DFT results

half-Heusler TbNiSb (F-43m) by DFT-PBE (remark: doubtful: the gap is so narrow that the bands may be crossed or inverted) -> computed E<sub>g</sub> 0.0 eV
Ta<sub>3</sub>Si<sub>5</sub> (Pmmm, orthorhombic), on the lattice of Ta3Ge5 by DFT-PBE -> density of states N(E) averaged over approximately E<sub>F</sub> ± 0.2 eV 0.453 states/eV per atom
ordered Al<sub>0.75</sub>In<sub>0.25</sub>P (P-43m, cubic), on the lattice of InGa3P4 by DFT-PBE -> computed minimum direct band gap 1.810 eV
Be<sub>2</sub>Zn<sub>3</sub>SeTe<sub>4</sub> (Imm2, orthorhombic) by DFT (LDA) -> density 5.618 g/cm^3, average distance from each atom to its closest neighbor 2.465 Å, unit-cell edge length a 4.057 Å, lattice constant b 4.065 Å, c-axis length 28.80 Å, average Be-site bond length (4 nearest neighbors) 2.407 Å
ordered Ge<sub>0.75</sub>Si<sub>0.25</sub> (P3m1, trigonal), +3.6% uniaxial strain along [11-20] by DFT-PBE -> computed E<sub>g</sub> 0.0 eV
HfV<sub>3</sub>Si<sub>4</sub> (Pmm2, orthorhombic) by DFT-PBE -> formation energy -0.3 eV per atom
Rb2AgMnF6 (Fm-3m), -0.8% [111] uniaxial strain by DFT-PBEsol -> V/N 16 Å³/atom
TaMo3CN (Cm) by SCAN -> computed E<sub>g</sub> 0.0 eV
YSc<sub>2</sub>In<sub>2</sub>N<sub>5</sub> (Cm, monoclinic), +2% biaxial strain in the (001) plane, other dimensions held by r²SCAN+rVV10 -> computed minimum direct band gap 1.776 eV
TaW2MoSe8 (Pmm2), -1% biaxial strain in the (010) plane by PBE+D3(BJ) -> V/N 20 Å³/atom
Na<sub>6</sub>CrAs<sub>4</sub> (P6<sub>3</sub>mc, hexagonal) by DFT-PBE -> V/N 25 Å³/atom
SnGe4SiN8 (R3m) by PET-OMAD-S (machine-learned potential) -> bulk modulus B 232 GPa
Ba<sub>2</sub>Ta<sub>2</sub>O<sub>7</sub> (Fd-3m, cubic) by DFT-PBE -> formation energy -2.9 eV per atom
ordered SnSe<sub>1.25</sub>S<sub>0.75</sub> (Cm, monoclinic) by PET-OMat-S+D3(BJ) (machine-learned potential) -> V/N 25 Å³/atom
NaBiCl<sub>4</sub>, sheet by RPBE -> electron affinity 4.9 eV
D022 NbAl<sub>3</sub> by DFT-PBEsol (remark: without LO-TO splitting) -> highest Γ-point phonon frequency 360 cm-1
Sr<sub>3</sub>GaPO<sub>7</sub> (P6<sub>3</sub>mc, hexagonal), on the lattice of Ba3GaPO7 by PBE0@PBE -> computed minimum direct band gap 5.225 eV
CsRbZrCl<sub>6</sub> (F-43m, cubic) by DFT-PBE (remark: without LO-TO splitting) -> highest Γ-point phonon frequency 310 cm-1
LiCuSb (P6<sub>3</sub>mc, hexagonal) by DFT-PBEsol (remark: without LO-TO splitting) -> highest Γ-point phonon frequency 286 cm-1
FeCo<sub>2</sub>PtNi<sub>4</sub> (P4mm, tetragonal) by DFT (r2SCAN) -> total magnetic moment per atom 1.2 μ_B/atom
In<sub>6</sub>PAs<sub>5</sub> (P3m1, trigonal) by r²SCAN+D3(BJ)-ATM (remark: doubtful: the gap is so narrow that the bands may be inverted) -> CBM effective mass 0.02 m_e
LuOI (P4/nmm, tetragonal), -1% biaxial strain in the (001) plane by PBE+D3(BJ) -> (001) out-of-plane strain 0.697 %
PbSi<sub>4</sub>C<sub>5</sub> (P3m1, trigonal) by HSE06@PBE -> computed minimum direct band gap 1.807 eV
cubic PbZrO<sub>3</sub> (Pm-3m, cubic) by DFT-PBE -> computed E<sub>g</sub> 2.3 eV